{"compound": "a-SiO2 with a surface OH coverage of 4.1 per nm²", "system": "reaction O-H* + RuCpEt(CO)2 → O-RuEt(CO)2* + CpH (RuCpEt(CO)2 = dicarbonyl(cyclopentadienyl)(ethyl)ruthenium) at a full inhibitor layer of bis(dimethylamino)dimethylsilane (bound by SiMe2(NMe2)2 + H* → SiC4H12N* + C2H7N; 2.1 per nm²), simulation cell cross-section 1.45 nm²", "method": "r2SCAN+rVV10", "remark": "not checked against measurements; an unconfirmed saddle; one patch of a glass that a learned potential made; the slab has a lower form", "TS energy relative to separated reactants [eV]": 1.60, "ΔE‡ (from the adsorbed state) [eV]": 2.38, "TS energy on the inhibited surface relative to that on the uninhibited surface, each at its best site [eV]": 1.11}
{"compound": "bare Ru(0001) surface", "system": "reaction Hf(MeCp)2Me(OMe) → C14H19HfO* + H* (by C-H scission; Hf(MeCp)2Me(OMe) = methoxo(methyl)bis(methylcyclopentadienyl)hafnium), simulation cell cross-section 1.01 nm²", "method": "optB88-vdW//r2SCAN+rVV10", "remark": "r2SCAN+rVV10 missed its lab check on barriers; crowded by its periodic images; other bonds change too", "TS energy relative to separated reactants [eV]": -1.58}
{"compound": "amorphous Si3N4 with 4.3 NH2 and 4.3 NH per nm²", "system": "reaction N-H* + HfCp(NMe2)3 → N-Hf(C5H5)(NMe2)2* + HNMe2 (HfCp(NMe2)3 = (cyclopentadienyl)tris(dimethylamido)hafnium) at a full inhibitor layer of octylphosphonic acid (bound by OctPO3H2 + NH2* → PC8H18O3* + NH3; 4.3 per nm²), 1.16 nm² cell", "method": "ωB97M-V//r2SCAN+rVV10", "remark": "not checked against measurements; from a constrained structure, not a true saddle; its edge-sharing tetrahedra may be unusually reactive; one patch of a glass that a learned potential made; other bonds change too; the slab has a lower form", "TS energy relative to separated reactants [eV]": 13.11, "ΔE‡ (from the adsorbed state) [eV]": 13.82, "TS energy on the inhibited surface relative to that on the uninhibited surface, each at its best site [eV]": 13.65}
{"compound": "bare TiN(100)", "system": "reaction MoCl5 → MoCl4* + Cl* at a full inhibitor layer of benzenethiol (bound by PhSH → C6H5S* + ½ H2; 2.8 per nm²), 1.78 nm² cell", "method": "r2SCAN+rVV10", "remark": "not checked against measurements; a lower path may exist; the inhibitors move aside, over an unknown barrier; the top may be a constrained point on the way into the layer", "TS energy relative to separated reactants [eV]": -0.83, "TS energy on the inhibited surface relative to that on the uninhibited surface, each at its best site [eV]": 4.80}
{"compound": "bare Cu(100) surface", "system": "reaction Ru(EtCp)2 → C14H17Ru* + H* (by C-H scission; Ru(EtCp)2 = bis(ethylcyclopentadienyl)ruthenium) at a full inhibitor layer of butanethiol (bound by BuSH → C4H9S* + ½ H2; 5.9 per nm²), simulation cell cross-section 1.01 nm²", "method": "optB88-vdW//r2SCAN+rVV10", "remark": "not checked against measurements; a surface atom is drawn up, over an unknown barrier; from a constrained structure, not a true saddle; its electronic state is in doubt", "TS energy relative to separated reactants [eV]": 3.38, "TS energy on the inhibited surface relative to that on the uninhibited surface, each at its best site [eV]": 3.25}
{"compound": "Mo(110)-(2×1)-O (0.5 ML, threefold hollow sites)", "system": "reaction Hf(NMe2)4 → HfC6H18N3* + C2H6N* (Hf(NMe2)4 = tetrakis(dimethylamido)hafnium) at a full inhibitor layer of aniline (bound by aniline → C6H6N* + ½ H2; 3.9 per nm²), less one molecule per cell,, simulation cell cross-section 1.82 nm²", "method": "optB88-vdW//r2SCAN+rVV10", "remark": "not checked against measurements; from a constrained structure, not a true saddle; the inhibitors move aside, over an unknown barrier; the top may be a constrained point on the way into the layer", "TS energy relative to separated reactants [eV]": 0.85}
{"compound": "bare W(110) surface", "system": "reaction [C5H14NSi]* + Y(MeCp)3 → MeCp* + [C5H14NSi]Y(MeCp)2* (Y(MeCp)3 = tris(methylcyclopentadienyl)yttrium) at a full inhibitor layer of (dimethylamino)trimethylsilane (bound by SiMe3(NMe2) → SiC5H14N* + ½ H2; 2.0 per nm²), simulation cell cross-section 1.48 nm²", "method": "rev-vdW-DF2//r2SCAN+rVV10", "remark": "not checked against measurements; from a constrained structure, not a true saddle", "TS energy relative to separated reactants [eV]": 1.29, "ΔE‡ (from the adsorbed state) [eV]": 1.95}
{"compound": "a-HfO2 with a surface OH coverage of 6.7 per nm²", "system": "reaction [C5H7O2]* + Hf(MeCp)2Me2 → Me* + [C5H7O2]Hf(MeCp)2Me* (Hf(MeCp)2Me2 = dimethylbis(methylcyclopentadienyl)hafnium) at a full inhibitor layer of acetylacetone (enol) (bound by Hacac + OH* → C5H7O2* + H2O; 3.3 per nm²), less one molecule per cell,, simulation cell cross-section 1.19 nm²", "method": "ωB97M-V//r2SCAN+rVV10", "remark": "not checked against measurements; an unconfirmed saddle; one patch of a glass that a learned potential made", "TS energy relative to separated reactants [eV]": 1.36, "ΔE‡ (from the adsorbed state) [eV]": 2.17}
{"compound": "disordered RuO2 layer on Ru(0001), with 3.8 OH per nm² (a model of ruthenium's native oxide)", "system": "reaction O-H* + Ru(EtCp)2 → O-Ru(EtCp)* + EtCpH (Ru(EtCp)2 = bis(ethylcyclopentadienyl)ruthenium) at a full inhibitor layer of butanethiol (bound by BuSH + OH* → C4H9S* + H2O; 3.8 per nm²), less one molecule per cell,, 1.57 nm² cell", "method": "optB88-vdW//r2SCAN+rVV10", "remark": "not checked against measurements; a spectator ligand has slipped on or left its metal; an unconfirmed saddle; its electronic state is in doubt; one patch of a glass that a learned potential made; the reference layer relaxed to a lower form", "TS energy relative to separated reactants [eV]": 2.42, "ΔE‡ (from the adsorbed state) [eV]": 3.57, "TS energy on the inhibited surface relative to that on the uninhibited surface, each at its best site [eV]": 2.32}
{"compound": "Si(100)-(2×1):NH2,H (one pair per dimer, NH2 confined to one side of the dimer row)", "system": "reaction Si-H* + MoCl5 → Si-Cl* + MoHCl4 at a full inhibitor layer of butanethiol (bound by BuSH + NH2* → C4H9S* + NH3; 3.4 per nm²), less one molecule per cell,, simulation cell cross-section 1.18 nm²", "method": "optB88-vdW//r2SCAN+rVV10", "remark": "not checked against measurements; an electron may have moved between the precursor and the surface", "TS energy relative to separated reactants [eV]": -0.41, "ΔE‡ (from the adsorbed state) [eV]": 0.98, "TS energy on the inhibited surface relative to that on the uninhibited surface, each at its best site [eV]": 0.30}
{"compound": "amorphous WO3 with 4.1 OH per nm² (a model of tungsten's native oxide), carrying the product of O-H* + Ru(EtCp)(NC4H4) → O-Ru(EtCp)* + pyrrole", "system": "reaction Ru(EtCp)* + H2 → RuH* + EtCpH, simulation cell cross-section 1.46 nm²", "method": "r2SCAN+rVV10", "remark": "not checked against measurements; a lower path may exist; one patch of a glass that a learned potential made; the reference surface relaxed to a lower form", "TS energy relative to separated reactants [eV]": 0.96}